antipolar Pbca ZrO₂ (201) slab in vacuum (8 cation layers), indexed on a 10.1 × 5.3 × 5.1 Å cell, with 3 H2O taken up on each face per 75 Å² cell by one-shot HSE06 on r²SCAN+rVV10 orbitals and geometries (remark: not checked against measurements) -> relative energy ΔE taking the bulk m-phase (P21/c) and isolated H₂O at 0 K as zero 198.8 meV per cation, total energy of the corresponding bulk phase relative to the bulk m-phase (P21/c) 54.5 meV per cation
substrate-free HfO₂ film 6 cation layers thick, cut parallel to the (010) plane of the monoclinic P21/c crystal, with 3 H2O taken up on each face per 26 Å² cell by r²SCAN+rVV10 (remark: not checked against measurements) -> relative energy ΔE taking the bulk m-phase (P21/c) and isolated H₂O at 0 K as zero -169.3 meV per cation
free-standing Hf₀.₅Zr₀.₅O₂ slab (parent phase: polar orthorhombic Pca21, orientation: (110), cation layers: 8), polar axis c, Hf and Zr in alternate planes, with 3 H2O taken up on each face per 37 Å² cell by PBEsol on r²SCAN+rVV10 geometries (remark: not checked against measurements) -> relative energy ΔE taking the bulk m-phase (P21/c) and isolated H₂O at 0 K as zero -63.0 meV per cation, total energy of the corresponding bulk phase relative to the bulk m-phase (P21/c) 55.8 meV per cation